DFT results

When an H atom (of a hydroxyl; nearest O at 0.988 and 1.73 Å; its O has Zn at 1.97 Å (which has 4 O), In at 2.20 Å (6 O)) at interstitial H (charge +1; as a hydroxyl; nearest metals Zn at 2.4 Å, In at 2.6 Å, Ga at 2.7 Å, In at 3.1 Å and In at 3.1 Å) in amorphous In-Ga-Zn oxide (In:Ga:Zn = 3:1:1) is calculated with HSE06 on r2SCAN geometries (remark: such values missed their lab check, which had only other elements; a learned potential made the glass), the quadrupole coupling C_Q of ²H is 0.225 MHz and the field-gradient asymmetry η is 0.03. When the gas-phase dissociation WCl2(OH) → WCl2 + OH is calculated with PBE0-D3(BJ)//ωB97X-D3(BJ) (remark: not checked against measurements; a ground state's spin is unsure), the bond dissociation energy at 0 K is 4.76 eV. We ran r2SCAN+rVV10//rev-vdW-DF2 on the reaction Co(tmeda)Cl* + AlH(CH3)2Cl* → Co(tmeda)(CH3)Cl* + AlH(CH3)Cl* on Al/Co-terminated CoAl(110) (tmeda: tetramethylethylenediamine) (remark: this method puts whole depositions too far uphill; the energy of spin polarization is rev-vdW-DF2's; the slab's lower magnetic state isn't used) and found that its reaction energy (each species adsorbed separately) is -0.13 eV. We ran r2SCAN molecular dynamics on the recoil ejection of Cl from the surface of dimerized Si(100) (2×1) carrying 5.1 Cl atoms/nm² on former H sites of an adlayer of one H per dimer atom (outward normal impulse on an outermost chlorine atom bound to 1 surface silicon atom, recoil energy 5.07 eV, one trajectory in a 1.18 nm² simulation cell at 0 K) and found that its greatest force pulling the Cl back is 2.69 eV/Å, its rise of the Cl at the greatest force is 0.60 Å, its angle of its flight from the normal (as the Cl comes clear) is 21 degrees, its kinetic energy of its lateral motion (as the Cl comes clear) is 0.06 eV, its kinetic energy of the slab (as the Cl comes clear) is 0.36 eV and its largest displacement in the slab (as the Cl comes clear) is 0.27 Å. When Al(CH3)3(a) + MoBr4(a) → Al(CH3)3Br(a) + MoBr3(a) on a Mo(110) surface is calculated with harmonic transition-state theory on r2SCAN+rVV10//rev-vdW-DF2 (remark: the same calculation in rev-vdW-DF2 missed its lab check on barriers; close to its periodic image, so may depend on the cell's size; only an estimate, as no saddle converged; a reactant or product has no intact minimum), the log10 of the forward rate constant in s⁻¹ (200 °C, per site at unit coverages) is 9.3, the log10 of the forward rate constant in s⁻¹ (300 °C, per site at unit coverages) is 9.9 and the log10 of the forward rate constant in s⁻¹ (400 °C, per site at unit coverages) is 10.4. When slip by 1/3[2-1-10] on the (0001) plane in silicon carbide in P63mc (4H, shuffle-set plane, ε⊥ = 3% (tensile), constant normal stress with its work term included) is calculated with DFT-r2SCAN (remark: not checked against measurements), the unstable stacking fault energy (relaxed only along the normal) is 4065 mJ/m², the fraction of the slip at the energy's maximum (relaxed only along the normal) is 0.5 and the greatest restoring stress (relaxed only along the normal) is 42.31 GPa. When A15 Mo3Al in Pm-3n is calculated with DFT-r2SCAN (remark: not checked against measurements), the product ρλ of resistivity and mean free path (constant mean free path) is 14.4 ×10⁻¹⁶ Ω m². We ran DD-RSH-CAM on a Zn interstitial in alpha-silicon nitride in P31c (remark: a lower state may be missing; the guest may have taken a host atom's site; the carriers may be the host's own; a charge may not be stable; this method missed its lab check) and found that its transition level above valence band (-3/-4) is 6.39 eV and its transition level below conduction band (-3/-4) is 0.86 eV.